Computed values

crystal  system  method  remark  Ga 1s binding energy shift in the initial-state approximation, relative to the Ga mean in the pristine film [eV]  Ga 1s binding energy shift without final-state effects, relative to the same atom in the absence of the defect [eV]
underdense amorphous InGaZnO$_{4}$ of density 5.53 g/cm³  Ga atom (bonded to 4 O; 3.10 Å from the defect) at interstitial H (charge -1; as a hydroxyl; nearest metals In at 2.6 Å, Ga at 2.6 Å, Ga at 3.1 Å, In at 3.3 Å and Ga at 3.4 Å)  DFT-r2SCAN  not checked against measurements; a learned potential made the glass; metals trap two of the electrons, and in HSE06 such forms are almost never as stable as charge +1; without the cell's charged background, about 0.2 eV higher per unit of positive charge; with the core hole its sign may differ  0.46  0.08